Computed values

B3LYP-D4/C-PCM with 12 explicit outer waters gives In(CN)(H$_{2}$O)$_{6}$²⁺ (aq) (pentagonal bipyramidal, singlet, ligand bound by 1 C; ligand, in any protonation state: cyanide) a ⟨r(In–C_lig)⟩ of 2.204 Å, an average In–O distance to the coordinated water molecules of 2.308 Å, a n$_{HB}$ donated to outer-shell waters of 10 and a number of H-bonds accepted from outer-shell waters of 2.